{"compound": "monoclinic Ga2S3", "space_group": "Cc", "method": "GW (G0W0 from r2SCAN)", "calculated least direct gap [eV]": 3.37, "quasiparticle weight at valence top": 0.77, "quasiparticle weight at conduction bottom": 0.80, "calculated band gap with spin-orbit coupling [eV]": 3.37, "calculated least direct gap with spin-orbit coupling [eV]": 3.37, "experimental value": "band gap = 3.4 eV, band gap = 3.2 eV"}
{"compound": "PtIrO4 (platinum iridium oxide)", "space_group": "I41md, no. 109", "method": "DFT-HSE06", "calculated least direct gap [eV]": 1.23}